With scalar-relativistic r2SCAN, we obtain for a free pair of neutral boron and lutetium atoms (lowest-energy electronic solution found, head-on encounter, energy as E_CM) (remark: not checked against measurements) a minimum approach distance at an energy of 1 eV of 1.631 Å, a minimum approach distance at an energy of 3 eV of 1.495 Å, a minimum approach distance at an energy of 10 eV of 1.270 Å, a minimum approach distance at an energy of 30 eV of 1.048 Å, a minimum approach distance at an energy of 100 eV of 0.815 Å and a minimum approach distance at an energy of 300 eV of 0.606 Å. Calculations on an isolated pair of neutral Be and Ca atoms (lowest electronic state found, head-on collision, by centre-of-mass energy) with scalar-relativistic PBE0 (remark: not checked against measurements) yield a minimum approach distance at an energy of 1000 eV of 0.2794 Å and a minimum approach distance at an energy of 3000 eV of 0.1558 Å. With scalar-relativistic PBE0, we obtain for an isolated pair of neutral As and Tc atoms (lowest electronic state found, head-on collision, by centre-of-mass energy) (remark: not checked against measurements) a minimum approach distance at an energy of 1 eV of 1.774 Å, a minimum approach distance at an energy of 3 eV of 1.702 Å, a minimum approach distance at an energy of 10 eV of 1.556 Å, a minimum approach distance at an energy of 30 eV of 1.361 Å, a minimum approach distance at an energy of 100 eV of 1.106 Å and a minimum approach distance at an energy of 300 eV of 0.861 Å. Calculations on an isolated pair of neutral In and Ta atoms (lowest electronic state found, head-on collision, by centre-of-mass energy) with scalar-relativistic Hartree-Fock (remark: not checked against measurements; lacks spin-orbit coupling, which matters here) yield a minimum approach distance at an energy of 1 eV of 2.290 Å, a minimum approach distance at an energy of 3 eV of 2.113 Å, a minimum approach distance at an energy of 10 eV of 1.844 Å, a minimum approach distance at an energy of 30 eV of 1.555 Å and a minimum approach distance at an energy of 100 eV of 1.240 Å. With scalar-relativistic r2SCAN, we obtain for a free pair of neutral nitrogen and iridium atoms (lowest-energy electronic solution found, head-on encounter, energy as E_CM) (remark: not checked against measurements; lacks spin-orbit coupling, which matters here) a minimum approach distance at an energy of 1 eV of 1.276 Å, a minimum approach distance at an energy of 3 eV of 1.244 Å, a minimum approach distance at an energy of 10 eV of 1.164 Å, a minimum approach distance at an energy of 30 eV of 1.036 Å and a minimum approach distance at an energy of 100 eV of 0.849 Å. With scalar-relativistic Hartree-Fock, we obtain for a free pair of neutral technetium and lanthanum atoms (lowest-energy electronic solution found, head-on encounter, energy as E_CM) (remark: not checked against measurements) a minimum approach distance at an energy of 3000 eV of 0.517 Å. With scalar-relativistic Hartree-Fock, we obtain for a free pair of neutral cadmium and tin atoms (lowest-energy electronic solution found, head-on encounter, energy as E_CM) (remark: not checked against measurements) a minimum approach distance at an energy of 1000 eV of 0.723 Å and a minimum approach distance at an energy of 3000 eV of 0.522 Å. With scalar-relativistic PBE0, we obtain for a free pair of neutral iron and gallium atoms (lowest-energy electronic solution found, head-on encounter, energy as E_CM) (remark: not checked against measurements) a minimum approach distance at an energy of 1 eV of 1.835 Å, a minimum approach distance at an energy of 3 eV of 1.703 Å, a minimum approach distance at an energy of 10 eV of 1.480 Å, a minimum approach distance at an energy of 30 eV of 1.246 Å, a minimum approach distance at an energy of 100 eV of 0.986 Å and a minimum approach distance at an energy of 300 eV of 0.759 Å. Calculations on a free pair of neutral chromium and strontium atoms (lowest-energy electronic solution found, head-on encounter, energy as E_CM) with scalar-relativistic CCSD(T) (remark: not checked against measurements) yield a minimum approach distance at an energy of 1 eV of 2.340 Å, a minimum approach distance at an energy of 3 eV of 2.036 Å, a minimum approach distance at an energy of 30 eV of 1.323 Å, a minimum approach distance at an energy of 100 eV of 1.041 Å, a minimum approach distance at an energy of 300 eV of 0.807 Å and a minimum approach distance at an energy of 1000 eV of 0.575 Å. Calculations on a free pair of neutral technetium and platinum atoms (lowest-energy electronic solution found, head-on encounter, energy as E_CM) with scalar-relativistic CCSD(T) (remark: not checked against measurements; lacks spin-orbit coupling, which matters here; less sure, as one determinant describes the pair poorly) yield a minimum approach distance at an energy of 1 eV of 1.836 Å and a minimum approach distance at an energy of 100 eV of 1.185 Å. With scalar-relativistic MP2, we obtain for a free pair of neutral scandium and palladium atoms (lowest-energy electronic solution found, head-on encounter, energy as E_CM) (remark: not checked against measurements) a minimum approach distance at an energy of 1 eV of 1.636 Å, a minimum approach distance at an energy of 3 eV of 1.570 Å, a minimum approach distance at an energy of 30 eV of 1.260 Å, a minimum approach distance at an energy of 100 eV of 1.022 Å, a minimum approach distance at an energy of 300 eV of 0.806 Å and a minimum approach distance at an energy of 1000 eV of 0.592 Å. Calculations on a free pair of neutral chromium and osmium atoms (lowest-energy electronic solution found, head-on encounter, energy as E_CM) with scalar-relativistic PBE0 (remark: not checked against measurements) yield a minimum approach distance at an energy of 300 eV of 0.844 Å, a minimum approach distance at an energy of 1000 eV of 0.636 Å and a minimum approach distance at an energy of 3000 eV of 0.4586 Å.